Crystal; Symmetry; Method; Result
copper nickel iodide (CuNiI4); C2; r2SCAN+U+rVV10; "unsigned on-site spin magnetic moment (Ni, w/ SOC) 1.50 μB; spin contribution to the total magnetic moment with SOC 1.42 μB per formula unit"
Ta3Mo intermetallic; P2_1/m; r2SCAN; "450 nm reflectance 51 %; 550 nm reflectance 52 %; 633 nm reflectance 53 %; 650 nm reflectance 53 %"
rubidium bismuth zinc telluride (RbBiZnTe3); P2_1/m; r2SCAN+rVV10; "barycentre of the filled part of the Zn 3d band referenced to the valence band edge Ev -6.68 eV; electron occupation of the 5s subshell per tellurium atom 1.9; barycentre of the filled part of the Te 5s band referenced to the valence band edge Ev -10.30 eV; electron occupation of the 5p subshell per tellurium atom 4.8; barycentre of the filled part of the Te 5p band referenced to the valence band edge Ev -1.67 eV"
YMg5Ir2; Immm; r2SCAN; calculated band-gap energy 0.0 eV
rubidium thallium platinum oxide (Rb3Tl3PtO8); R-3m; r2SCAN; "EFG Vzz (Rb) -12.6 ×10²¹ V/m²; ηQ(Rb) 0.02; magnitude of the Rb quadrupole coupling constant 40.7 MHz; max. NQR freq. (Rb) 20.4 MHz; EFG Vzz (Tl) 25.7 ×10²¹ V/m²; ηQ(Tl) 0.07"
yttrium nickel aluminum silicide (Y2NiAlSi); Imm2; r2SCAN; "ρλ along the worst axis 32.7 ×10⁻¹⁶ Ω m²; spin polarisation of the current 10 %"
bismuth aluminum sulfide (BiAlS); C2/m; r2SCAN+rVV10; "unscreened free-carrier plasma energy ħω_p 3.90 eV; minimum unscreened plasma energy over polarizations 0.17 eV; lowest plasmon excitation energy 2.80 eV; onset of interband transitions 0.68 eV; width of the transparency window above the plasmon 0.24 eV; αs (opaque sample) 54 %"
SrLa2YCo intermetallic; P4/mmm; r2SCAN; "average Bader charge of Sr 0.89 e; average Bader charge of La 0.46 e; average Bader charge of Y 0.43 e; average Bader charge of Co -2.19 e"